1. gas-phase DI process e⁻ + OAc → 2e⁻ + CO$_{2}$⁺ + CH$_{3}$, parent molecule: the neutral radical of the acetato ligand: B2GP-PLYP-D3(BJ)//ωB97X-D3(BJ) (remark: not checked against measurements) 0 K thermochemical limit for the reaction 13.20 eV
2. the gas-phase dissociative electron attachment e⁻ + GeMe(OH)2 → Ge(OH)2⁻ + CH3: B2GP-PLYP-D3(BJ)//ωB97X-D3(BJ) (remark: not checked against measurements) 0 K thermochemical limit for the reaction 0.92 eV
3. e + FSO$_{3}$H → O + HOSFO+ + 2e (dissociative ionization, gas phase), parent molecule: fluorosulfonic acid: ωB97M-V//ωB97X-D3(BJ) (remark: not checked against measurements) 0 K thermochemical limit for the reaction 15.50 eV
4. the gas-phase dissociative ionization e⁻ + MoO(OMe) → Mo(OMe) + O⁺ + 2 e⁻: ωB97M-V//ωB97X-D3(BJ) (remark: not checked against measurements) 0 K thermochemical limit for the reaction 20.39 eV
5. the gas-phase dissociative electron attachment e⁻ + RuCl2(CO)3 → RuCl2(CO)2⁻ + CO: PBE0-D3(BJ)//ωB97X-D3(BJ) (remark: not checked against measurements) 0 K thermochemical limit for the reaction -1.78 eV
6. the gas-phase ion-pair formation e⁻ + H2NCH2CH2NH2 → NH2CH2CH2⁺ (rearranged) + NH2⁻ + e⁻, parent molecule: ethylenediamine: ωB97M-V//ωB97X-D3(BJ) (remark: not checked against measurements) 0 K thermochemical limit for the reaction 8.17 eV
7. gas-phase dissociative electron attachment e⁻ + SiHMe2Cl → SiHMeCl⁻ + CH3: CCSD(T)//ωB97X-D3(BJ) (remark: not checked against measurements) 0 K thermochemical limit for the reaction 2.27 eV
8. e + GeCl(OH) → Cl + Ge(OH)+ + 2e (dissociative ionization, gas phase): r2SCAN-D4//ωB97X-D3(BJ) (remark: not checked against measurements) 0 K thermochemical limit for the reaction 11.30 eV
9. F-loss channel forming IrF⁻ in DEA to gaseous IrF$_{2}$: CCSD(T)//ωB97X-D3(BJ) (remark: not checked against measurements) 0 K thermochemical limit for the reaction 2.97 eV
10. the gas-phase dissociative ionization e⁻ + BH(NMe2) → BH⁺ + NMe2 + 2 e⁻: PBE0-D3(BJ)//ωB97X-D3(BJ) (remark: not checked against measurements) 0 K thermochemical limit for the reaction 14.42 eV
11. gas-phase ion-pair formation e⁻ + CH2FCN → CH2FC⁻ (as loosely held pieces) + N⁺ + e⁻, parent molecule: fluoroacetonitrile: B2GP-PLYP-D3(BJ)//ωB97X-D3(BJ) (remark: not checked against measurements) 0 K thermochemical limit for the reaction 18.79 eV
12. gas-phase dissociative electron attachment e⁻ + SeH(OiPr) → SeH⁻ + OiPr: ωB97M-V//ωB97X-D3(BJ) (remark: not checked against measurements) 0 K thermochemical limit for the reaction 0.08 eV
13. gas-phase dissociative ionization e⁻ + GeH3(OiPr) → GeH3⁺ + OiPr + 2 e⁻: B2GP-PLYP-D3(BJ)//ωB97X-D3(BJ) (remark: not checked against measurements) 0 K thermochemical limit for the reaction 11.73 eV
14. ionizing collision of an electron with a free IrOCl$_{4}$ molecule producing IrOCl$_{3}$ + Cl⁺ + 2e: ωB97M-V//ωB97X-D3(BJ) (remark: not checked against measurements) 0 K thermochemical limit for the reaction 14.29 eV
15. gas-phase dissociative electron attachment e⁻ + SiCl2(NHtBu) → SiCl2⁻ + NHtBu: B2GP-PLYP-D3(BJ)//ωB97X-D3(BJ) (remark: not checked against measurements) 0 K thermochemical limit for the reaction 1.45 eV
16. the gas-phase dissociative ionization e⁻ + BH2(OMe) → BH2 + OCH3⁺ (rearranged) + 2 e⁻: ωB97M-V//ωB97X-D3(BJ) (remark: not checked against measurements) 0 K thermochemical limit for the reaction 13.18 eV
17. Cl-loss channel forming CF$_{2}$Br⁻ in DEA to gaseous CF$_{2}$ClBr: CCSD(T)//ωB97X-D3(BJ) (remark: not checked against measurements) 0 K thermochemical limit for the reaction 1.12 eV
18. ionizing collision of an electron with a free GeCl$_{2}$Br$_{2}$ molecule producing GeClBr$_{2}$ + Cl⁺ + 2e: r2SCAN-D4//ωB97X-D3(BJ) (remark: not checked against measurements) 0 K thermochemical limit for the reaction 16.62 eV
19. gas-phase ion-pair formation e⁻ + Se(NH2)(OiPr) → Se(OiPr)⁺ + NH2⁻ + e⁻: PBE0-D3(BJ)//ωB97X-D3(BJ) (remark: not checked against measurements) 0 K thermochemical limit for the reaction 10.31 eV
20. gas-phase dissociative ionization e⁻ + YMe → Y + CH3⁺ + 2 e⁻: CCSD(T)//ωB97X-D3(BJ) (remark: not checked against measurements; an atom's spin-orbit lowering may be too small) 0 K thermochemical limit for the reaction 12.68 eV
21. gas-phase ion-pair formation e⁻ + SiHMeCl2 → SiMeCl2⁺ + H⁻ + e⁻: r2SCAN-D4//ωB97X-D3(BJ) (remark: not checked against measurements) 0 K thermochemical limit for the reaction 10.39 eV
22. the gas-phase dissociative ionization e⁻ + ZrCl2 → ZrCl⁺ + Cl + 2 e⁻: PBE0-D3(BJ)//ωB97X-D3(BJ) (remark: not checked against measurements) 0 K thermochemical limit for the reaction 11.89 eV
23. e + SiFClBr$_{2}$ → F + SiClBr$_{2}$+ + 2e (dissociative ionization, gas phase): PBE0-D3(BJ)//ωB97X-D3(BJ) (remark: not checked against measurements) 0 K thermochemical limit for the reaction 13.95 eV
24. gas-phase dissociative electron attachment e⁻ + AsH2(tBu) → AsH(tBu) + H⁻: r2SCAN-D4//ωB97X-D3(BJ) (remark: not checked against measurements) 0 K thermochemical limit for the reaction 2.35 eV